| Formula | Symmetry | Method | Remark | Electron effective mass [m_e] |
|---|---|---|---|---|
| Na2ScSbSe4 | P2/m | MS0 | doubtful | 0.24 |